- hydroxylated (-111) surface of monoclinic HfO2 with terminal and bridging OH coverages of 2.3 and 2.3 nm⁻², respectively, reaction C4H9S* → C4H8 + S* + H* at a full inhibitor layer of butanethiol (bound by BuSH + OH* → C4H9S* + H2O; 3.8 per nm²), 1.31 nm² of surface per supercell: r2SCAN+rVV10 final-state (FS) bond length of the new H–O bond 1.00 Å
- clean copper (111) surface, reaction Ru(EtCp)2 → Ru(EtCp)* + EtCp* (Ru(EtCp)2 = bis(ethylcyclopentadienyl)ruthenium) at a full inhibitor layer of 1,3-diisopropylimidazol-2-ylidene (bound by IiPr → IiPr*; 1.3 per nm²), less one molecule per cell,, 1.48 nm² of surface per supercell: r2SCAN+rVV10 Bader atomic charge of the Ru atom taking part in the reaction, at the transition state 0.45 e
- bare Ru(0001), dimethylbis(methylcyclopentadienyl)hafnium adsorbed on a full inhibitor layer of butanethiol (bound by BuSH → C4H9S* + ½ H2; 5.7 per nm²), 1.57 nm² cell, gas at 10 Pa: transition-state theory on rev-vdW-DF2//r2SCAN+rVV10 (remark: not checked against measurements; with estimated vibrations) log10 θ_eq of the intact molecule at 250 °C, neglecting reactions -10.4
- clean tungsten (110) surface, reaction AlCl3 → AlCl3* (between the inhibitors) at a full inhibitor layer of butanethiol (bound by BuSH → C4H9S* + ½ H2; 6.1 per nm²), less one molecule per cell,, in-plane cell area 1.48 nm², pressure of the gas 10 Pa: transition-state theory on r2SCAN+rVV10 (remark: not checked against measurements; from a constrained structure, not a true saddle; the inhibitors move aside, over an unknown barrier; the reference layer relaxed to a lower form; the top may be a constrained point on the way into the layer; with estimated vibrations) log10 of the net rate per site in s⁻¹ at 150 °C, ignoring competing reactions -5.3, log10 of the net rate per site in s⁻¹ at 250 °C, ignoring competing reactions -4.3, log10 of the net rate per site in s⁻¹ at 350 °C, ignoring competing reactions -3.6
- clean (100)-oriented TiN surface, reaction C2H5S* → C2H4 + SH* at a full inhibitor layer of diethyl disulfide (bound by Et2S2 → 2 C2H5S*; 2.8 per nm²), 1.78 nm² of surface per supercell: transition-state theory on rev-vdW-DF2//r2SCAN+rVV10 (remark: r2SCAN+rVV10 missed its lab check on layers' densities and losses; a lower path may exist; the loss may only thin the layer; with estimated vibrations) log10 of the net rate per site in s⁻¹ at 150 °C, ignoring competing reactions -8.0, log10 of the net rate per site in s⁻¹ at 250 °C, ignoring competing reactions -3.7, log10 of the net rate per site in s⁻¹ at 350 °C, ignoring competing reactions -0.8, log10 of the net rate per site in s⁻¹ at 450 °C, ignoring competing reactions 1.3
- a-SiO2 with a surface OH coverage of 4.1 per nm², reaction O-[C6H15Si]* + HfCl4 → O-HfCl3* + [C6H15Si]Cl at a full inhibitor layer of (tert-butyl)(dimethylamino)dimethylsilane (bound by SiMe2(tBu)(NMe2) + H* → SiC6H15* + C2H7N; 2.1 per nm²), less one molecule per cell,, 1.45 nm² of surface per supercell: rev-vdW-DF2//r2SCAN+rVV10 (remark: not checked against measurements; one patch of a glass that a learned potential made; the slab has a lower form) apparent barrier (transition state vs. separated reactants) 1.15 eV, activation energy E_a referenced to the adsorbed state 2.00 eV, energy change of reaction from isolated reactants to adsorbed products -0.13 eV, energy of the separated products relative to the separated reactants 0.25 eV